{"formula": "initially bare Si(100), with buckled dimers (p(2×2)), after adding 10.2 Cl per nm²", "case": "one impact of a neutral 50 eV Ar atom, incident along the normal, aimed at a point 0.1 Å from the highest atom, which is Cl, on a line that passes 0.10 Å from Cl 1.0 Å above the top and 1.68 Å from Si at the top, slab at 0 K, depths below the host's highest atom, negative above it", "xc": "r²SCAN molecular dynamics", "remark": "one trajectory, not a mean", "potential energy gained by the system at time 61.7 fs [eV]": 18.52, "potential energy gained by the system at time 102.9 fs [eV]": 31.55, "potential energy gained by the system at time 144.9 fs [eV]": 35.96, "potential energy gained by the system at time 186.9 fs [eV]": 34.04, "potential energy gained by the system at time 480.9 fs [eV]": 25.95}
{"formula": "hydroxylated monoclinic HfO2(-111), with 2.3 terminal OH and 2.3 bridging OH per nm², after adding 3.1 HF per nm²", "case": "one impact of a neutral 25 eV Ar atom, incident along the normal, on a line that passes 0.31 Å from Hf 2.1 Å below the top and 1.68 Å from O 1.6 Å below the top, slab at 0 K, depths below the host's highest atom, negative above it", "xc": "r²SCAN molecular dynamics", "remark": "one trajectory, not a mean", "potential energy gained by the system at time 1.2 fs [eV]": -0.03, "potential energy gained by the system at time 7.1 fs [eV]": -0.07, "potential energy gained by the system at time 13 fs [eV]": -0.06, "potential energy gained by the system at time 18.9 fs [eV]": 0.70, "potential energy gained by the system at time 26.1 fs [eV]": 11.41, "potential energy gained by the system at time 30.1 fs [eV]": 20.81}